harmonic transition-state theory on rev-vdW-DF2 run on reaction Mo(CH2CHCH2)Cp(CO)2* + H* → MoCp(CO)2* + CH3CHCH2* on Mo(111) (remark: this method missed its lab check on barriers; the saddle is only one stage's, and another may be higher; the barrier may be far too high, as the path may not begin at the reactant's lowest pose; DFT didn't follow the whole path) finished: lg(kf/s⁻¹) at 200 °C, site-normalised, unit coverages = -2.0, lg(kf/s⁻¹) at 300 °C, site-normalised, unit coverages = 0.7, lg(kf/s⁻¹) at 400 °C, site-normalised, unit coverages = 2.6, log10 of the reverse rate constant in s⁻¹ at 300 °C, per site at unit coverages = -2.2
DD-PBE0 on HSE06 geometries run on monoclinic HfO2 in P21/c, C on O's site next to Zr on Hf's site, charge +3, spin 1/2, on the O site with 3 Hf at a mean 2.08 Å, about C1 symmetry, nucleus: O with 1 C at 1.40 Å and 3 Hf at 2.19 to 2.60 Å, 1.4 Å from the atom with the most spin finished: ¹⁷O A_iso = -10.0 MHz, anisotropic ¹⁷O hyperfine coupling constant b (A∥ = a + 2b) = -15.6 MHz, oxygen-17 quadrupole coupling constant (QCC) = -7.95 MHz, net spin within the atom's Voronoi cell = 0.096 electrons
RPBE//r2SCAN+rVV10 run on hydroxylated α-cristobalite SiO2(101) with 4.9 single silanols per nm², reaction O-SiMe(OMe)2* + O3 → O-Si(OMe)2(OOOMe)* (oxidant's insertion; following O-H* + SiMe(OMe)3 → O-SiMe(OMe)2* + MeOH; the grafted Si is bonded to one O of the surface), slab model with a 1.63 nm² lateral cell (remark: not checked against measurements; other bonds change too) finished: product energy referenced to the separated reactants = -1.84 eV
r2SCAN + transition-state theory with r2SCAN vibrations run on W adatom on the terminating Si layer of the C11b WSi2(101) slab, most stable bulk-truncated termination (remark: this method missed its lab check on pure metals' adatoms; a lower path may exist; uses lower magnetic states in which it wasn't relaxed; this ideal face wouldn't be stable in equilibrium; may not be converged with the cell's size) finished: log10 of the surface mass-transport diffusivity δD (cm³/s) at 100 °C across [010], stoichiometric crystal = -66.1, log10 of the surface mass-transport diffusivity δD (cm³/s) at 300 °C across [010], stoichiometric crystal = -45.9, log10 of the surface mass-transport diffusivity δD (cm³/s) at 400 °C across [010], stoichiometric crystal = -40.3
harmonic transition-state theory on optB88-vdW//rev-vdW-DF2 run on the reaction ZrI* → Zr* + I* on Al-terminated D023-ZrAl3(110) (remark: the same calculation in rev-vdW-DF2 missed its lab check on barriers) finished: log₁₀ of the forward rate constant kf (s⁻¹) at 200 °C = 2.0, log₁₀ of the forward rate constant kf (s⁻¹) at 300 °C = 3.8, log₁₀ of the forward rate constant kf (s⁻¹) at 400 °C = 5.1, log10 of the reverse rate constant in s⁻¹ at 300 °C, per site at unit coverages = 9.6
HSE06 run on indium(III) phosphide, nickel incorporated on the indium sublattice, most stable geometry for each charge state finished: transition level ε(0/1-) measured from the VBM = 0.21 eV, dε(0/-1)/dP, referenced to the VBM = 19 meV/GPa, pressure coefficient of the (0/-1) transition level relative to the conduction band, as depth below the CBM = 70 meV/GPa [expt.: InP (F-43m): defect level above the valence band 0.48 eV (for Ni, first acceptor, substitutional, DLTS)]
r2SCAN+rVV10 run on β-Si3N4(0001) covered with NH2 (6.0 nm⁻²) and NH (6.0 nm⁻²), band of the rock of NH2 bonded to Si (3 modes per cell) at the reacting site before the step N-H* + Si(nPr)(OMe)3 → N-Si(nPr)(OMe)2* + MeOH, computational cell 1.5 nm² in area (remark: such values missed their lab check in r2SCAN+rVV10) finished: harmonic wave number of the lowest-energy mode in the band = 874 cm⁻¹, highest harmonic frequency in the band = 909 cm⁻¹
r2SCAN run on silicon, zinc–antimony defect pair (Zn_Si–Sb_Si), most stable geometry for each charge state finished: transition level ε(0/1-) measured from the VBM = 0.16 eV, dε(0/-1)/dP, referenced to the VBM = -3 meV/GPa, pressure coefficient of the (0/-1) transition level relative to the conduction band, as depth below the CBM = -14 meV/GPa
r2SCAN + T-matrix and Boltzmann transport run on rutile germanium oxide in P42/mnm, vacancy on the O sublattice, charge state 0, defect concentration 1×10²⁰ cm⁻³, orientational average (remark: this method missed its lab check; a lower structure may have been missed; this charge state may not be the stable one) finished: lattice thermal conductivity (T = 300 K, boundary mean free path Λb = 20 nm) = 13.0 W m⁻¹ K⁻¹, lattice thermal conductivity (T = 300 K, boundary mean free path Λb = 100 nm) = 20.8 W m⁻¹ K⁻¹, lattice thermal conductivity (T = 300 K, boundary mean free path Λb = 1000 nm) = 29.5 W m⁻¹ K⁻¹
harmonic transition-state theory on rev-vdW-DF2 run on reaction Rh(cod)(Cp)* → Rh(cyclo[CH2CH2CHCHCH2CHCHCH])(Cp)* + H* on Rh(211) precovered with 1.1 (Cp) per nm², 1.78 nm² cell, cod: 1,5-cyclooctadiene (remark: this method missed its lab check on clean surfaces' barriers; may be too fast, as any rise to the separated fragments isn't counted) finished: common logarithm of the reaction probability per surface collision from the gas phase at 300 °C, layer blocking not included = 0.0
RPBE//rev-vdW-DF2 run on reaction 1/2 [ScI3]2(g) + 5/2 SiH3N(CH3)2(g) → ScSi(s) + 5/2 CH3NCH2(g) + 3/2 SiI2(g) + 5 H2(g) (remark: this method missed its lab check, putting depositions too far uphill) finished: reaction energy without zero-point or thermal corrections = 6.13 eV, reaction free energy at 200 °C with each gas at 1 bar = 1.79 eV, reaction free energy at 300 °C with each gas at 1 bar = 1.03 eV, reaction free energy at 400 °C with each gas at 1 bar = 0.25 eV
transition-state theory on RPBE//r2SCAN+rVV10 run on clean Cu(111), reaction WCl4* → WCl3* + Cl* (further dissociation; following WCl5 → WCl4* + Cl*; the grafted W is bonded to seven Cu of the surface), slab model with a 0.88 nm² lateral cell (remark: not checked against measurements) finished: log10(k/s⁻¹) at 100 °C = 11.6, log10(k/s⁻¹) at 200 °C = 12.0
harmonic transition-state theory on optB88-vdW//rev-vdW-DF2 run on the reaction Ta(CH3)2(NH)Cl2* → Ta(CH3)2Cl2* + NH* on N-terminated ε-TaN(10-11) (remark: the same calculation in rev-vdW-DF2 missed its lab check on barriers; the barrier may be far too high, as the path may not begin at the reactant's lowest pose; only an estimate, as no saddle converged) finished: log₁₀ of the forward rate constant kf (s⁻¹) at 200 °C = 7.8, log₁₀ of the forward rate constant kf (s⁻¹) at 300 °C = 8.9, log₁₀ of the forward rate constant kf (s⁻¹) at 400 °C = 9.7, log10 of the reverse rate constant in s⁻¹ at 300 °C, per site at unit coverages = 4.7
TASK on r2SCAN geometries run on bulk ZnO (P63mc) in which vanadium occupies 6.25% of the zinc positions (impurity density 2.6×10²¹ cm⁻³), periodically repeated neutral dopants, lattice constants fixed at the undoped r2SCAN values, no SOC (remark: not checked against measurements; dopant states pin the Fermi level, so the carrier count is an estimate) finished: Ω_cell × rms electron–dopant matrix element Mkk′ for k and k′ 0.60 Å⁻¹ apart at 1.05 eV from the band edge = 36 eV Å³
HSE06 run on a Si vacancy with added 3 H near the interface of HfO2/SiO2 on Si(001), 3.0 Å into the Si from interface 1, the upper (001) face of Si against SiO2 (remark: one site in one model; a nearby site is lower; a lower state of another sort isn't counted; not checked against measurements) finished: energy released on binding 3 free H atoms at constant charge +1 = 9.40 eV, energy released on binding 3 free H atoms at constant charge 0 = 9.28 eV, energy released on binding 3 free H atoms at constant charge -1 = 8.97 eV, E_bind (positive = bound) referenced to 3 H atoms in vacuum, EF = EV of Si = 9.40 eV, binding energy relative to 3 atomic H (positive if bound), Fermi level at the center of the Si bandgap = 9.28 eV
r2SCAN run on V_O near the a-SiO2/β-Ga2O3(-201) interface, 2.9 Å into the β-Ga2O3 from interface 1, at a site bonded to 4 Ga, Fermi level at the VBM of β-Ga2O3, against O2 molecules (remark: one site in one model; not checked against measurements) finished: E_form(q = +1) = 3.16 eV, E_form(q = 0) = 4.83 eV, E_form(q = -1) = 8.18 eV
B3LYP-D4/C-PCM run on the third intermediate in the aqueous cleavage of the Si-O bond of Si(NH2)(OH)2-OSiH3 (a cluster model of silicon oxynitride) by HO2⁻ (keeping its O-O bond), 3 further explicit waters, etchant at 1 mol/L, associative path; at this point: adduct finished: Si–O_LG distance (LG: leaving group) = 1.779 angstrom
r2SCAN run on In-Ga-O in the amorphous phase (In:Ga at. ratio 2:1), O atom (bonded to 3 In and 1 Ga; 3.65 Å from the defect) at interstitial H (charge +1; as a hydroxyl; nearest metals In at 2.5 Å, In at 2.7 Å, In at 2.7 Å, In at 2.8 Å and In at 2.9 Å) (remark: such values missed their lab check; a learned potential made the glass; the sign means little, as η is near 1) finished: ¹⁷O quadrupole coupling constant (C_Q) = 2.79 MHz, electric-field-gradient (EFG) asymmetry η = 0.96
r2SCAN on HSE06 geometries run on HZO in Pc, tantalum–nitrogen defect pair (Ta_Hf–N_O), polar orthorhombic phase, Hf and Zr in alternate (001) planes, charge +1, spin 1/2, on the O site with 2 Hf and 1 Zr at a mean 2.11 Å, about C1 symmetry, nucleus: O with 2 Hf at 2.03 to 2.16 Å and 1 Zr at 2.15 Å, 2.68 Å from the atom with the most spin (remark: this charge is never the stable one; in a test radical the isotropic part was over 25% off the all-electron value) finished: ¹⁷O A_iso = -14.2 MHz, anisotropic ¹⁷O hyperfine coupling constant b (A∥ = a + 2b) = -7.31 MHz
harmonic transition-state theory on RPBE//rev-vdW-DF2 run on reaction Mo(C6H6)2* → Mo(cyclo[CCHCHCHCHCH])(C6H6)* + H* on Si-terminated tetragonal MoSi2(112) precovered with 1.2 C6H6 per nm², slab area 1.65 × 10⁻¹⁴ cm² per cell (remark: may be too fast, as any rise to the separated fragments isn't counted) finished: common logarithm of the reaction probability per surface collision from the gas phase at 300 °C, layer blocking not included = -20.8
r2SCAN run on wurtzite AlN in P63mc, Y on Al's site next to interstitial N, charge +3, C1 symmetry, local vibrational mode: the highest of 2, mainly a stretch of N-N (remark: the structure may be metastable in r2SCAN) finished: Δω_harm (¹⁴N → ¹⁵N at the defect N) = -27.0 cm⁻¹, ¹⁴N → ¹⁵N isotope shift of the harmonic frequency for an N atom 1.25 Å from the defect N atom = -23.0 cm⁻¹
r2SCAN+rVV10 run on ZrO2(-111) (monoclinic, hydroxylated, bridging OH at 4.5 nm⁻²), surface Zr atom (bonded to 8 O; 1.9 Å below the adsorbate-free surface's top heavy atom) beside intact adsorbed CF3COOH, at a coverage of 0.75/nm² (remark: at best metastable, as a reacted form is lower; a bond of the surface opens) finished: d_min(Zr–O) = 2.08 angstrom, Zr-O bond length (max) = 2.33 angstrom
HSE06 ΔSCF on HSE06+D3(BJ) geometries run on 1L WS2 covered by amorphous HfO2, S atom (bonded to 3 W at 2.37 Å; 3.2 Å from the defect's centre; 1.4 Å into the monolayer WS2 from the other interface) at an S vacancy (charge 0; 1.5 Å into the monolayer WS2 from the interface) in a stack (remark: atoms' shifts narrowly missed their lab check; one small model of the interface) finished: S 2p CLS vs. the same atom with the defect absent = -0.07 eV
r2SCAN+rVV10 + harmonic transition-state theory on rescaled r2SCAN geometries and vibrations run on niobium metal in Im-3m, F_i migration (remark: not checked against measurements) finished: base-10 logarithm of the diffusivity D (m²/s) at 100 °C = -15.3, base-10 logarithm of the diffusivity D (m²/s) at 400 °C = -11.7, base-10 logarithm of the diffusivity D (m²/s) at 800 °C = -10.0, Arrhenius activation energy Ea of diffusion at 400 °C = 0.60 eV, log10 D0 (D0 in m²/s, T = 400 °C) = -7.2
r2SCAN with HSE06 band edges run on S3SeZn4 in P-43m, lead incorporated on the zinc sublattice, atomically ordered alloy finished: highest stable charge state = 2 e, lowest stable charge state q = 0.00 e
LAK on r2SCAN geometries run on amorphous In-Zn oxide (In:Zn = 2:1), In atom (bonded to 6 O at 2.09 to 2.43 Å), defect-free, quenched sample 3 (remark: such values missed their lab check, which had only other elements; a learned potential made the glass) finished: ¹¹⁵In quadrupolar coupling constant C_Q = 297 MHz
transition-state theory on PBEsol run on adsorbed W monomer on a pseudomorphic Ag double layer on Pt(111) (remark: not checked against measurements; the added element's arrangement is assumed; only a scale, as the barrier is under 3 kT) finished: site-to-site jump frequency per path along the easiest direction at 25 °C = 4.9e+11 s⁻¹, site-to-site jump frequency per path along the easiest direction at 100 °C = 6e+11 s⁻¹, site-to-site jump frequency per path along the easiest direction at 250 °C = 7.6e+11 s⁻¹, site-to-site jump frequency per path along the easiest direction at 400 °C = 8.6e+11 s⁻¹
HSE06 run on O_i near the a-HfO2/a-Al2O3 interface, at a depth of 1.8 Å in amorphous HfO2 from interface 1, bonded to 2 Al + 1 O for q = +2 and to 4 Al for q = -2 (remark: one site in one model; the glass itself may hold the carrier; the defect moves or rebonds away from this site; its depth differs with its charge; this method missed its lab check) finished: defect level (+2/0) above EV of a-HfO2 = 0.71 eV, energy from the +2/0 transition level up to the amorphous HfO2 CBM = 4.85 eV, defect level (+2/0) above EV of a-Al2O3 = 0.85 eV, energy from the +2/0 transition level up to the amorphous Al2O3 CBM = 4.59 eV
LAK with a full core hole on r2SCAN geometries run on amorphous In-Ga-Zn oxide (In:Ga:Zn = 1:2:1), O atom (neighbours Ga at 1.79 Å (which has 3 O), Ga at 1.87 Å (4 O), Zn at 2.01 Å (4 O); 3.62 Å from the defect) at an O vacancy (charge +2; the missing O was bonded to 1 In, 1 Ga and 1 Zn; nearest metals In at 2.1 Å, Zn at 2.3 Å, Ga at 2.6 Å, Ga at 3.7 Å and Ga at 3.9 Å), 1 eV broadening, energy scale calibrated to ZnO's measured peak (remark: such values missed their lab check; a learned potential made the glass) finished: O K-edge absorption threshold (taken at a cross-section of 0.25 Mb) = 531.80 eV, center of gravity of the O K-edge absorption from 528 to 548 eV = 538.73 eV, E_peak (O K-edge XAS, peak 1 of 2) = 533.8 eV, position of the 2nd of 2 oxygen K-edge absorption peaks = 538.1 eV
HSE06 on r2SCAN geometries run on a-InGaZnO4, O atom (bonded to 1 In, 1 Ga and 1 Zn; 1.76 Å from the defect) at interstitial H (charge +1; as a hydroxyl; nearest metals Ga at 2.3 Å, In at 2.5 Å, Zn at 2.5 Å, In at 2.8 Å and In at 3.4 Å) (remark: such values missed their lab check; a learned potential made the glass; includes a lasting rearrangement of the glass) finished: ¹⁷O quadrupole coupling constant (C_Q) = 4.06 MHz
transition-state theory on r2SCAN on r2SCAN+rVV10 geometries run on TiSi2O6 (amorphous), one NH3 molecule (remark: not checked against measurements; a learned potential made the glass; uncertain by an order of magnitude or more; a real film may be far more permeable; in some cells one of the path's saddles is unconfirmed, so the barrier may be too low, or a lower path may be missing, or counted from a lower form of the glass) finished: median log10 gas permeability over 5 cells (mol·m⁻¹·s⁻¹·Pa⁻¹, dilute limit, 200 °C) = -23.1, median log10 gas permeability over 5 cells (mol·m⁻¹·s⁻¹·Pa⁻¹, dilute limit, 400 °C) = -20.9, median log10 gas permeability over 5 cells (mol·m⁻¹·s⁻¹·Pa⁻¹, dilute limit, 900 °C) = -18.6
r2SCAN+rVV10 run on adsorbate-free 4H-SiC(11-20) surface, C atom (bonded to H and 2 C; one of 2 alike) of intact adsorbed pyridine, at a coverage of 0.93/nm² finished: internuclear distance of the carbon-hydrogen bond = 1.08 angstrom, shortest C–C bond length = 1.33 angstrom, largest bonded C–C distance = 1.50 angstrom, vertical distance above the highest heavy atom of the adsorbate-free surface = 2.5 angstrom